{"compound": "rhombohedral CdPb3Se3Te", "space_group": "R3m", "method": "GFN1-xTB (tight binding)", "remark": "without LO-TO splitting", "highest phonon wavenumber at q = 0 (without LO–TO splitting) [cm-1]": 183}